Calculated properties

Formula & Symmetry & System & Functional & Calculated band gap [eV] \\
\hline
LaYAl$_{2}$O$_{6}$ & I$\bar{4}$2m & (001) plane strained biaxially by -3.6% & DFT (PBE) & 3.27 \\